Calculated properties

When CoGa2 [P4/mmm] is calculated with PET-OMat-S (machine-learned potential), the average volume per atom is 15.2 Å³/atom.
We ran hybrid DFT (HSE06) on the (001) VAu8 surface [I4/mmm] (4.0 Å thick film) (remark: not the ground state) and found that its magnetization M is 0.33 Bohr magnetons per atom.
When a substitutional F impurity at the O site (site 2 of 2) in ScInO3 [R3] (1/24 substitution) is calculated with DFT (r2SCAN), the a-axis length is 5.477 Å, the unit-cell edge length c is 14.98 Å, the mean dopant-site bond length (CN = 4) is 2.291 Å and the relative variation of the volume per atom is 0.707 %.
When pyrite-type PdN2 [Pa-3] is calculated with PBEsol0, the computed band gap is 1.09 eV.
We ran DFT (r2SCAN) on the (100) CoNi3Cu2 surface [Pmn21] (4.9 Å thick film) and found that its magnetization M is 0.68 Bohr magnetons per atom.
We ran WC on the (100) Rb2RuCl5Br surface [I4mm] (10.6 Å thick film) and found that its work function Φ is 5.58 eV.
When NiNbP2 [P63/mmc] is calculated with DFT (PBEsol), the density of states N(E) averaged over approximately E_F ± 0.4 eV is 0.395 states/eV per atom.
When Ca2Sc3InO8 [Cm] is calculated with hybrid DFT (HSE06), the heat of formation is -3.15 eV atom⁻¹.